NbPdSi (Pnma), V substituting for Nb, 25% V by LAK => density of states within about 0.4 eV of the Fermi level 0.559 states/eV per atom
(110) Ti4CoZn3 surface (P4/mmm), 6.4 Å film by r2SCAN => net moment 0.40 μB/atom
HfZr3N (Pm-3m) by HSE06 => volume 18.7 Å³/atom
orthorhombic YCrO3 by CHGNet 0.3.0 (machine-learned potential) (remark: not the ground state) => volume 11.5 Å³/atom
Pt7ZnCu (P312) by PBEsol => density of states within about 0.4 eV of the Fermi level 0.847 states/eV per atom, shear modulus (Hill average) 84.80 GPa, Young's modulus (Hill average) 229.2 GPa, highest zone-centre vibration of the computed cell 207.7 cm⁻¹, energy of mixing from Pt7Cu2 and Pt7Zn2 in the P-31m structure -13.57 meV/atom, Poisson's ratio (Hill average) 0.352
(100) FrAuSe surface (Cmcm), 14.6 Å film by HSE06 => calculated band gap 2.32 eV
FeNi4Al (C2/m), (100) surface, 3.8 Å film by PBEsol+SOC => work function 4.56 eV
TiNb2Ge2 (P4/mbm), neutral Nb vacancy, 30-atom cell by r2SCAN => mean outward shift of the defect site's first shell of neighbours -0.128 Å, largest shift of a host atom 0.217 Å
Hf4NbC2N3 (C2/m), neutral nitrogen monovacancy (VN) (next to 6 Hf), 30-atom cell, from the pure elements by optB88-vdW (remark: doubtful: it includes the strain energy of another functional's geometry) => defect formation energy 3.98 eV
(100) LiAgMoO4 surface (I-4), 5.0 Å film by PBEsol => ionization energy 6.73 eV
(101) Y5Sc4Rh4 surface (I4/m), 7.8 Å film by PET-MAD-S 1.6 (machine-learned potential) => surface energy 1.12 J/m2
NbCr2Se6 (C2/m) by vdW-DF2 (remark: doubtful: it includes the strain energy of another functional's geometry) => energy of formation -0.56 eV/atom
(100) NaMg2AlS4 surface (I-42m), 12.0 Å film by BLYP => ionization energy 5.76 eV
MgPt8 (I4/mmm) by PBEsol => elastic constant C33 340.4 GPa, elastic constant C44 119.1 GPa, Poisson's ratio (Hill average) 0.335, longitudinal speed of sound in a polycrystal 4.410 km/s, transverse speed of sound in a polycrystal 2.199 km/s, elastic Debye temperature 298.0 K
Rh4Ni5, (100) film, about 8 Å thick ({110} on the underlying cubic axes), with Pt for the outermost Ni by PBEsol+DMFT => largest lasting moment of a d shell in the paramagnet 0.340 μB, largest instantaneous moment of a d shell 1.300 μB, mass enhancement of the quasiparticles 1.609
(101) VRu3Ge2 surface (P4/mmm), 5.7 Å film by PET-OMat-S (machine-learned potential) => surface energy 1.84 J/m2
Ti6HfCN6 (R3m) by PBEsol+U => density of states within about 0.4 eV of the Fermi level 0.378 states/eV per atom
(001) Ni2Cu surface (C2/c), 6.1 Å film by r2SCAN+rVV10 (remark: doubtful: it includes the strain energy of another functional's geometry) => surface energy 2.16 J/m2
(11-20) K5AuP2 surface (R-3m), 13.9 Å film by PBEsol => surface energy 0.39 J/m2
(001) Pd3AuCu surface (C2/c), 6.7 Å film by PBEsol => surface energy 1.52 J/m2
(100) MgLa2 surface (Cmcm), 3.8 Å film by HSE12s (remark: doubtful: it includes the strain energy of another functional's geometry) => surface energy 0.83 J/m2
K2NaTiOF5 (I4mm) by r2SCAN => calculated widest gap near the Fermi level 4.609 eV, calculated gap between filled and empty levels 4.609 eV
Cd5SeS2Te2 (Cm) by LDA (remark: doubtful: it includes the strain energy of another functional's geometry) => energy of mixing from Cd5S3Te2 and Cd5Se3Te2 in the Imm2 structure 1.744 meV/atom
Ba2ScBiO6 (Fm-3m), neutral O vacancy, 30-atom cell by HSE06 => mean outward shift of the defect site's first shell of neighbours 0.057 Å, largest shift of a host atom 0.346 Å